Relaxed structures from a DFT study of the gas-phase oxidative addition Ru(PhEt) + SiH2Cl2 → Ru(SiH2Cl)(PhEt)Cl; PhEt: ethylbenzene

They can include metastable forms and fragments. Learned potentials proposed many of the starting structures.

A free molecule (8 C, 2 Cl, 12 H, 1 Ru and 1 Si atoms, singlet), relaxed in ωB97X-D3(BJ):
24
pbc="F F F"
Ru 0.088 0.574 0.957
C -1.347 -0.041 -2.82
H -1.39 0.972 -2.392
H -0.485 -0.103 -3.503
H -2.255 -0.191 -3.423
C -1.281 -1.084 -1.71
H -2.203 -1.031 -1.11
H -1.236 -2.103 -2.134
C -0.126 -0.935 -0.749
C -0.232 -1.558 0.545
H -1.141 -2.111 0.789
C 0.782 -1.423 1.52
H 0.668 -1.9 2.494
C 1.902 -0.581 1.258
H 2.656 -0.402 2.024
C 1.961 0.106 0.018
H 2.77 0.816 -0.16
C 0.985 -0.12 -1.011
H 1.065 0.422 -1.952
Cl -2.198 1.2 0.786
Si 0.008 1.935 2.652
H -1.013 2.914 3.082
H 0.412 2.254 0.959
Cl 1.61 2.388 3.879
